Neutral antisite Zn on the Te sublattice (Zn(Te)) (site 3 of 3) in ordered Cd0.6Zn0.4Te in I-4m2, tetragonal (30-atom cell, from the pure elements) was studied in DFT-HSE06 (remark: doubtful: it includes the strain energy of another functional's geometry), where its E_form equals 3.5 eV.

Within PET-OMAD-S (machine-learned potential), neutral antisite Pt on the As sublattice (Pt(As)) in AsPt5Tl in P4/mmm, tetragonal (28-atom cell, from the pure elements) is found to have an E_form of 2.1 eV.